DFT results

Within r2SCAN+rVV10, HfCl4 adsorbed on a full inhibitor layer of 1-octanethiol (bound by OctSH → C8H17S* + ½ H2; 6.1 per nm²) on bare Cu(111) (1.48 nm² cell) is found to have a shortest distance from the molecule's Hf to an inhibitor's H of 2.89 Å, a z-position of the precursor Hf relative to the top heavy atom of the undisturbed layer of 3.7 Å and a net Bader charge on the adsorbed molecule of -0.01 e.

HfCl4 adsorbed on a full inhibitor layer of ethanol (bound by EtOH → C2H5O* + ½ H2; 5.7 per nm²) on bare (0001) face of ruthenium (in-plane cell area 1.57 nm²) was studied in r2SCAN+rVV10 (remark: it binds more strongly between the inhibitors), where its shortest distance from the molecule's Hf to an inhibitor's H equals 2.91 Å, its z-position of the precursor Hf relative to the top heavy atom of the undisturbed layer equals 2.7 Å and its net Bader charge on the adsorbed molecule equals 0.00 e.

Tetrakis(dimethylamido)hafnium adsorbed on a full inhibitor layer of trimethylamine (bound by NMe3 → C3H8N* + ½ H2; 3.4 per nm²) on bare W(110) (1.48 nm² cell) was studied in r2SCAN+rVV10, where its shortest distance from the molecule's Hf to an inhibitor's H equals 3.16 Å, its z-position of the precursor Hf relative to the top heavy atom of the undisturbed layer equals 3.6 Å and its net Bader charge on the adsorbed molecule equals -0.01 e.